Computed values

CoMn9N12Zn2 in P-3m1 | r2SCAN meta-GGA | formation energy -0.40 eV/atom
Cu6Pt in R-3m, (10-17) surface | r2SCAN meta-GGA | work function 4.82 eV
Fe9Sn in P4/m | r2SCAN meta-GGA | shear modulus 62 GPa | Young's modulus 164 GPa
L12 titanium trialuminide, spin-orbit: if heavy | r2SCAN with the coupling to phonons | Sommerfeld coefficient γ in r2SCAN, with any correction for spin-orbit coupling 6.54 mJ/(mol K²)
Be2GeSiN4 in I-4 | r2SCAN meta-GGA | calculated Kane energy of the transition across the least direct gap 0.12 eV
AuBa2P in Fm-3m | HSE06 hybrid DFT | calculated least direct gap 1.31 eV | density 6.81 g/cm³ | energy above competing phases 55 meV/atom
Ba7Sr2Al6O18 in Pnnm, temperature: 600 | r2SCAN meta-GGA | share of the heat-carrying phonons' scattering that is by four-phonon collisions at 600 K by the Boltzmann equation in r2SCAN 18.0 % | free path beyond which half of the heat is carried at 600 K by the Boltzmann equation in r2SCAN 11.7 nm
S5Sb3Tl in P21/c, (11-1) surface | r2SCAN+rVV10 | ionization potential 5.39 eV
polonium dioxide in P63/mmc | r2SCAN meta-GGA (remark: the magnetic order is undecided) | magnetic moment 0.06 μB/atom
Bi3S2Te2 in C2/m | r2SCAN+rVV10 | density 6.99 g/cm³ | energy above competing phases 146 meV/atom | cohesive energy 2.89 eV/atom | states at Fermi level 0.44 per eV per atom
cobalt oxyhydroxide in Pnma, (100) surface, nonmagnetic calculation | r2SCAN+rVV10 | ionization potential 4.28 eV
B2Cr2Si in Cmmm | phonons alone in PBEsol, at 300 K | mean free path of electrons at 300 K 12.0 nm
Gd2O2Sb in Cmce | r2SCAN meta-GGA | volume 20.6 Å³/atom
Bi3Ir3TiZr2 in I-4m2 | r2SCAN meta-GGA | magnetic moment 0.00 μB/atom
VIrGe in F-43m | r2SCAN meta-GGA | formation energy -0.57 eV/atom
GeIr4Si3 in Pm, (011) surface | r2SCAN meta-GGA | surface energy 1.61 J/m2
Al4As3Sb in P-43m | r2SCAN+rVV10 | bulk modulus 71 GPa
KMo2O14V3 in Cm | r2SCAN meta-GGA | calculated least direct gap 2.55 eV
Heusler GeNi2Zn | r2SCAN meta-GGA | spin polarisation of the current, negative for the minority spin 0.00 % | lowest plasma frequency of any direction 6.94 eV | highest plasma frequency of any direction 6.94 eV | resistivity times mean free path 7.2 10⁻¹⁶ Ω m² | resistivity times mean free path, along the best axis 7.2 10⁻¹⁶ Ω m² | resistivity times mean free path, along the worst axis 7.2 10⁻¹⁶ Ω m²
AgLi2 in P6/mmm, (11-20) surface | GGA-PBEsol | surface energy 0.70 J/m2
F6Ho6N6W in R-3 | HSE06 hybrid DFT (remark: 4f levels left out) | calculated band gap 2.95 eV
N4PY3 in R3m | r2SCAN meta-GGA | shear modulus 87 GPa | Young's modulus 218 GPa
NiO21Pb8Si6 in R-3c | r2SCAN meta-GGA (remark: the magnetic order is undecided) | magnetic moment 0.00 μB/atom
Ge2SbSe2 in R3m | HSE06+D3 | calculated band gap 0.19 eV